When Nb4 Ni1 Pd3 Ta4 (I4mm, #107) is calculated with HISS, the density of states within about 0.4 eV of the Fermi level is 0.606 states/eV per atom and the energy of mixing from TaNbPd and TaNbNi in the P4/nmm structure is 12.11 meV/atom.
We ran SOGGA on Al1 Ba2 Mg1 Zn1 (Cm, #8) and found that its density of states within about 0.4 eV of the Fermi level is 0.750 states/eV per atom and its energy of mixing from Ba2Zn2Al and Ba2Mg2Al in the Immm structure is 10.79 meV/atom.
We ran TM on ordered CaAuAs0.5P0.5 (Cm, #8) and found that its density of states within about 0.4 eV of the Fermi level is 0.250 states/eV per atom and its energy of mixing from CaAuAs and CaAuP in the P-6m2 structure is 0.145 meV/atom.
We ran revTPSS on MgIn2 (Cmmm) and found that its density of states within about 0.4 eV of the Fermi level is 0.413 states/eV per atom.
We ran GGA-PBEsol on ordered Mo0.5W0.5O2 (P-421m, #113) and found that its density of states within about 0.4 eV of the Fermi level is 0.271 states/eV per atom, its shear modulus (Hill average) is 136.5 GPa, its Young's modulus (Hill average) is 352.6 GPa, its elastic constant C11 is 406.6 GPa, its elastic constant C12 is 306.5 GPa and its elastic constant C13 is 167.5 GPa.
We ran HSE06 on Pd5 Zn1 (C2/m, #12) and found that its density of states within about 0.4 eV of the Fermi level is 0.792 states/eV per atom.
We ran optB88-vdW on ordered Sr0.5Ca0.5RuP (Imma, #74) and found that its density of states within about 0.4 eV of the Fermi level is 0.570 states/eV per atom.
We ran r²SCAN on Ru3WO8 (Immm) and found that its density of states within about 0.4 eV of the Fermi level is 0.445 states/eV per atom.
When ordered Ta0.5Nb0.5Cr2 (I-4m2, #119) is calculated with HSE06, the density of states within about 0.4 eV of the Fermi level is 0.640 states/eV per atom, the highest zone-centre vibration of the computed cell is 416.7 cm⁻¹ and the energy of mixing from TaCr2 and NbCr2 in the Fd-3m structure is -0.639 meV/atom.
We ran LDA on Al1 W1 (P-1, #2) (on the lattice of WPt) and found that its density of states within about 0.4 eV of the Fermi level is 0.506 states/eV per atom.
We ran HSE06 on Al1 Au2 Ba1 Ge1 (F222, #22) and found that its density of states within about 0.4 eV of the Fermi level is 0.373 states/eV per atom.
When Y4HfZrN6 (C2/m) (-3.6% biaxial strain in the (001) plane) is calculated with LDA, the density of states within about 0.4 eV of the Fermi level is 0.188 states/eV per atom.